DFT results

- sapphire (Al2O3), defect pair of an O vacancy defect and a F dopant on an O site, net spin moment: 0 μB for charge +3, 1 μB for charge +2, metastable defect configuration for charge +3: hybrid DFT (HSE06) (remark: the pair isn't bound at some charges; such barriers missed their lab check, and real ones can be far lower) classical electron-capture energy barrier from the crossing of the configuration-coordinate curves, initial charge +3 2.28 eV, Marcus-theory energy barrier to electron capture, initial charge +3 1.93 eV, classical hole capture barrier at charge +2 from the configuration coordinate diagram 0.38 eV, Marcus barrier for hole capture in charge state +2 0.34 eV
- beta-Ga2O3 (space group C2/m, #12), defect pair of an O self-interstitial and an interstitial H atom, total magnetization (μB): 1 for q = +2, 0 for q = +1: HISS (remark: the pair isn't bound at some charges; the host also self-traps holes; such barriers missed their lab check, and real ones can be far lower) classical hole capture barrier at charge +1 from the configuration coordinate diagram 0.01 eV, Marcus barrier for hole capture in charge state +1 0.02 eV
- anatase TiO2 (space group I41/amd), Cu on Ti's site, net spin 4 μB at charge +1 and 3 μB at charge 0: hybrid DFT (HSE06) (remark: the same atoms are lower as another defect; the host also self-traps holes; from an extrapolated curve; such barriers missed their lab check, and real ones can be far lower) classical hole capture barrier at charge 0 from the configuration coordinate diagram 0.02 eV, Marcus barrier for hole capture in charge state 0 0.02 eV
- monoclinic HfO2, defect pair of an interstitial F atom and a Ca dopant on a Hf site, net spin moment: 1 μB for charge -2, 0 μB for charge -3, metastable defect configuration for charge -3: hybrid DFT (HSE06) (remark: one charge is never the lowest (negative U); such barriers missed their lab check, and real ones can be far lower) classical electron-capture energy barrier from the crossing of the configuration-coordinate curves, initial charge -2 0.29 eV, Marcus-theory energy barrier to electron capture, initial charge -2 0.44 eV
- diamond cubic Si (space group Fd-3m), Ge on Si's site next to Te on Si's site, net spin 1 μB at charge +1 and 0 μB at charge 0: HISS (remark: depends on the cell's size; from an extrapolated curve; such barriers missed their lab check, and real ones can be far lower) classical electron-capture energy barrier from the crossing of the configuration-coordinate curves, initial charge +1 0.32 eV
- CaF2 (space group Fm-3m), Na on Ca's site, net spin 1 μB at charge 0 and 0 μB at charge -1: DD-r²SCAN (remark: the carrier changes its orbital on the way; from an extrapolated curve; such barriers missed their lab check, and real ones can be far lower) classical hole capture barrier at charge -1 from the configuration coordinate diagram 0.04 eV
- cubic BN, N vacancy defect, total magnetization (μB): 0 for q = +3, 1 for q = +2: HISS (remark: such barriers missed their lab check, and real ones can be far lower) classical hole capture barrier at charge +2 from the configuration coordinate diagram 0.00 eV, Marcus barrier for hole capture in charge state +2 0.00 eV
- low quartz (SiO2), defect pair of an O vacancy defect and a Ge dopant on a Si site, total magnetization (μB): 0 for q = +2, 1 for q = +1: DD-r²SCAN (remark: one charge is never the lowest (negative U); an unsure charge correction; the carrier changes its orbital on the way; one vibration describes it poorly; from an extrapolated curve; such barriers missed their lab check, and real ones can be far lower) classical electron-capture energy barrier from the crossing of the configuration-coordinate curves, initial charge +2 0.81 eV
- monoclinic ZrO2, Cd dopant on a Zr site, total magnetization (μB): 1 for q = +1, 0 for q = 0: DFT (r2SCAN) (remark: the same atoms are lower as another defect; the host also self-traps holes; from an extrapolated curve; such barriers missed their lab check, and real ones can be far lower) classical hole capture barrier at charge 0 from the configuration coordinate diagram 0.14 eV, Marcus barrier for hole capture in charge state 0 0.16 eV
- HfSiO4 (space group I41/amd), Sc on Hf's site, net spin 2 μB at charge +1 and 1 μB at charge 0: DD-r²SCAN (remark: the same atoms are lower as another defect; a real capture probably passes through an excited state; from an extrapolated curve; such barriers missed their lab check, and real ones can be far lower) classical hole capture barrier at charge 0 from the configuration coordinate diagram 0.03 eV, Marcus barrier for hole capture in charge state 0 0.04 eV
- HfZrO4 (space group Pc, #7), defect pair of an interstitial H atom and a W dopant on a Hf site, net spin moment: 1 μB for charge -2, 0 μB for charge -3, metastable defect configuration for charge -2: DD-r²SCAN (remark: such barriers missed their lab check, and real ones can be far lower) classical electron-capture energy barrier from the crossing of the configuration-coordinate curves, initial charge -2 0.00 eV, Marcus-theory energy barrier to electron capture, initial charge -2 0.00 eV
- cubic In2O3, defect pair of an In vacancy defect and a F dopant on an O site, indium site having 6 oxygen neighbours, mean distance 2.19 Å, excess of spin-up over spin-down worth 1 μB at charge +1 and 0 μB at charge 0: DD-r²SCAN (remark: one charge is never the lowest (negative U); such barriers missed their lab check, and real ones can be far lower) classical electron-capture energy barrier from the crossing of the configuration-coordinate curves, initial charge +1 0.02 eV, Marcus-theory energy barrier to electron capture, initial charge +1 0.02 eV
- 4H-SiC (space group P63mc), As on Si's site next to a vacancy of Si, on the hexagonal site of Si and the quasi-cubic site of Si, net spin 1 μB at charge -2 and 0 μB at charge -3, in a metastable form at charge -2: DFT (r2SCAN) (remark: such barriers missed their lab check, and real ones can be far lower) classical electron-capture energy barrier from the crossing of the configuration-coordinate curves, initial charge -2 0.01 eV, Marcus-theory energy barrier to electron capture, initial charge -2 0.01 eV
- hexagonal La2O3 (space group P-3m1), C on O's site, net spin 0 μB at charge +6 and 1 μB at charge +5, in a metastable form at charge +6: DD-r²SCAN (remark: one charge is never the lowest (negative U); an unsure charge correction; the host also self-traps holes; such barriers missed their lab check, and real ones can be far lower) classical hole capture barrier at charge +5 from the configuration coordinate diagram 0.10 eV, Marcus barrier for hole capture in charge state +5 0.19 eV
- zinc-blende GaAs (space group F-43m), Si on As's site next to a vacancy of As, net spin 1 μB at charge -1 and 0 μB at charge -2, in a metastable form at charge -1: HISS (remark: one charge is never the lowest (negative U); the pair isn't bound at some charges; one vibration describes it poorly; such barriers missed their lab check, and real ones can be far lower) classical electron-capture energy barrier from the crossing of the configuration-coordinate curves, initial charge -1 0.02 eV, Marcus-theory energy barrier to electron capture, initial charge -1 0.02 eV, Marcus barrier for hole capture in charge state -2 0.16 eV
- ZnO, defect pair of an interstitial H atom and a N dopant on an O site, net spin moment: 1 μB for charge +1, 0 μB for charge 0, metastable defect configuration for charge 0: DD-r²SCAN (remark: the carrier changes its orbital on the way; one vibration describes it poorly; such barriers missed their lab check, and real ones can be far lower) classical electron-capture energy barrier from the crossing of the configuration-coordinate curves, initial charge +1 0.86 eV, Marcus-theory energy barrier to electron capture, initial charge +1 0.49 eV, Marcus barrier for hole capture in charge state 0 0.00 eV
- rutile SnO2 (space group P42/mnm), vacancy of Sn, net spin 2 μB at charge -2 and 1 μB at charge -3: DFT (r2SCAN) (remark: one charge is never the lowest (negative U); such barriers missed their lab check, and real ones can be far lower) classical electron-capture energy barrier from the crossing of the configuration-coordinate curves, initial charge -2 0.04 eV, Marcus-theory energy barrier to electron capture, initial charge -2 0.01 eV
- tetragonal SrTiO3 (space group I4/mcm), Cd on Ti's site, net spin 1 μB at charge -1 and 0 μB at charge -2: DD-r²SCAN (remark: one charge is never the lowest (negative U); depends on the cell's size; may include a distortion of the host itself; such barriers missed their lab check, and real ones can be far lower) classical electron-capture energy barrier from the crossing of the configuration-coordinate curves, initial charge -1 0.41 eV
- CdTe, Os dopant on a Cd site, total magnetization (μB): 2 for q = 0, 3 for q = -1: HISS (remark: the spin is unsure; a lower electronic state was found; such barriers missed their lab check, and real ones can be far lower) classical electron-capture energy barrier from the crossing of the configuration-coordinate curves, initial charge 0 0.03 eV, Marcus-theory energy barrier to electron capture, initial charge 0 0.03 eV, Marcus barrier for hole capture in charge state -1 1.63 eV
- MgO, Pt dopant on a Mg site, total magnetization (μB): 2 for q = 0, 1 for q = -1: DFT (r2SCAN) (remark: from an extrapolated curve; such barriers missed their lab check, and real ones can be far lower) classical electron-capture energy barrier from the crossing of the configuration-coordinate curves, initial charge 0 0.00 eV
- rhombohedral LaAlO3, Cu dopant on an Al site, total magnetization (μB): 0 for q = +2, 1 for q = +1: DFT (r2SCAN) (remark: the spin is unsure; one charge would lose its carrier to a band; the carrier changes its orbital on the way; such barriers missed their lab check, and real ones can be far lower) classical hole capture barrier at charge +1 from the configuration coordinate diagram 0.15 eV, Marcus barrier for hole capture in charge state +1 0.15 eV
- ZnSe, Zn vacancy defect, net spin moment: 0 μB for charge 0, 1 μB for charge -1, metastable defect configuration for charge -1: DFT (r2SCAN) (remark: the spin is unsure; one vibration describes it poorly; one charge would lose its carrier to a band; such barriers missed their lab check, and real ones can be far lower) classical electron-capture energy barrier from the crossing of the configuration-coordinate curves, initial charge 0 0.00 eV
- AlN, defect pair of an Al vacancy defect and a Zn dopant on an Al site, total magnetization (μB): 3 for q = -1, 2 for q = -2: hybrid DFT (HSE06) (remark: the spin is unsure; the pair isn't bound at some charges; from an extrapolated curve; such barriers missed their lab check, and real ones can be far lower) classical hole capture barrier at charge -2 from the configuration coordinate diagram 1.82 eV
- cubic Y2O3 (space group Ia-3, #206), Cu dopant on an Y site, Y site with O coordination number 6 and average bond distance 2.28 Å, supercell moment 2 μB for charge 0, 1 μB for charge -1, metastable atomic arrangement for charge 0: hybrid DFT (HSE06) (remark: the carrier changes its orbital on the way; from an extrapolated curve; such barriers missed their lab check, and real ones can be far lower) classical electron-capture energy barrier from the crossing of the configuration-coordinate curves, initial charge 0 2.12 eV
- Si2N2O (space group Cmc2_1, #36), Cr dopant on a Si site, total magnetization (μB): 1 for q = +1, 2 for q = 0: DD-r²SCAN (remark: such barriers missed their lab check, and real ones can be far lower) classical hole capture barrier at charge 0 from the configuration coordinate diagram 0.04 eV, Marcus barrier for hole capture in charge state 0 0.02 eV
- GaP, Ir dopant on a Ga site, total magnetization (μB): 1 for q = +1, 0 for q = 0: hybrid DFT (HSE06) (remark: the spin is unsure; such barriers missed their lab check, and real ones can be far lower) classical hole capture barrier at charge 0 from the configuration coordinate diagram 0.17 eV, Marcus barrier for hole capture in charge state 0 0.14 eV
- GaSb, Ni dopant on a Ga site, total magnetization (μB): 2 for q = -1, 1 for q = -2: DFT (r2SCAN) (remark: one charge would lose its carrier to a band; from an extrapolated curve; such barriers missed their lab check, and real ones can be far lower) classical electron-capture energy barrier from the crossing of the configuration-coordinate curves, initial charge -1 0.14 eV, classical hole capture barrier at charge -2 from the configuration coordinate diagram 0.67 eV